Simulation summary

Task: estimate the r²SCAN result for trigonal Cu2PbSrP2 (space group P-3m1, No. 164).
Answer: calculated VBM–CBM gap 0.0 eV

Task: estimate the rVV10+U result for orthorhombic Sn2MnTiO8 (space group Immm, No. 71).
Answer: highest spin magnetic moment among all atomic sites 3.049 μB

Task: estimate the r²SCAN result for cubic Na4HF3 (space group Pm-3m, No. 221).
Answer: total (electronic + ionic) dielectric constant 5

Task: estimate the r²SCAN result for cubic Hg3MgO4 (space group P-43m, No. 215).
Answer: ΔEf -0.9 eV atom⁻¹

Q: What does HSE give for Pb3SnS4 (space group C2/m)?
A: The calculated VBM–CBM gap is 0.5 eV.

Task: estimate the r²SCAN result for rhombohedral AlNaSbH (space group R3m, No. 160).
Answer: volumetric mass density 3.042 g/cm^3, mean nearest-neighbor separation 2.145 Å, length of lattice vector a 4.285 Å, c-axis length 17.79 Å and average nearest-neighbor distance at the 3-coordinate Na site 2.633 Å

Q: What does GGA-PBEsol give for tetragonal Sn2CdBeAs4 (space group I-4, No. 82)?
A: The cell volume per atom is 25 Å³/atom.

Task: estimate the r²SCAN result for RbCu3O2 (space group P-3m1).
Answer: ΔEf -0.8 eV atom⁻¹

Task: estimate the HSE result for orthorhombic AlScN2 (space group Pmmn, No. 59) (under uniaxial strain of -1.5% in the [100] direction).
Answer: calculated minimum direct energy gap 1.934 eV

Q: What does MACE-MPA-0 (machine-learned potential) give for tetragonal Pt8B3C (space group P422, No. 89) (in the Fe8B3C lattice)?
A: The lowest Γ-point phonon frequency excluding acoustic modes (imaginary reported as negative) is -140.1 1/cm.

Q: What does HSE give for Ga3Al2P3N2 (space group R3m) (remark: doubtful: it includes the strain energy of another functional's geometry)?
A: The ΔEf is -0.4 eV atom⁻¹.

Task: estimate the r²SCAN result for orthorhombic Cd3MgTe4 (space group Pmm2, No. 25).
Answer: calculated minimum direct energy gap 1.574 eV

Q: What does BEEF-vdW give for W4Ru (space group I4/mmm)?
A: The ΔEf is 0.2 eV atom⁻¹.

Q: What does WC give for tetragonal Ga2Te5 (space group I4/m, No. 87)?
A: The cell volume per atom is 31 Å³/atom.

Q: What does r2SCAN+D3(BJ)-ATM give for monoclinic AgKCsSb (space group P21/m, No. 11)?
A: The direction-averaged optical dielectric constant is 6.306 and the orientationally averaged refractive index in the long-wavelength limit is 2.511.

Task: estimate the PET-MAD-S 1.6 (machine-learned potential) result for orthorhombic Al2La2Sr (space group Cmmm, No. 65).
Answer: Hill-averaged shear modulus GH 15.32 GPa, Young's modulus (Voigt–Reuss–Hill average) 39.29 GPa, ν_VRH 0.282, polycrystalline longitudinal sound velocity 3.473 km/s, shear sound speed (polycrystalline) 1.913 km/s and Debye temperature ΘD from the average sound velocity 197.3 K

Q: What does vdW-DF-cx give for cubic RuYNaH6 (space group F-43m, No. 216) (biaxial ε∥ = -0.8%, (111) plane)?
A: The cell volume per atom is 9 Å³/atom.

Task: estimate the r²SCAN result for Al8P4As3Sb (space group P3m1).
Answer: cell volume per atom 22 Å³/atom

Q: What does PET-OMAD-S (machine-learned potential) give for tetragonal Cu2SrO2 (space group I41/amd, No. 141) (under uniaxial strain of +2% in the [001] direction)?
A: The cell volume per atom is 14 Å³/atom.

Task: estimate the r²SCAN result for orthorhombic Ti2GeSi (space group Pmma, No. 51).
Answer: bulk resistivity at room temperature 21 μΩ cm

Task: estimate the r²SCAN result for orthorhombic Sr4Ba3O7 (space group Immm, No. 71) (under uniaxial strain of -3.6% in the [001] direction).
Answer: largest Sr–ligand distance in the first coordination shell 2.695 Å and average lateral strain 0.969 %

Q: What does SCAN give for orthorhombic PdPtRuW (space group Pmmm, No. 47) (remark: doubtful: it includes the strain energy of another functional's geometry)?
A: The ΔEf is -0.1 eV atom⁻¹.

Q: What does r2SCAN+D3(BJ) give for rhombohedral GaS (space group R-3m, No. 166) ([11-20]–[0001] shear strain: +0.75%)?
A: The strain energy per atom is 0.040 meV/atom and the shear stress τ is 0.078 GPa.

Task: estimate the r2SCAN+rVV10 result for tetragonal InAgAuPd (space group I-4m2, No. 119).
Answer: ΔEf -0.3 eV atom⁻¹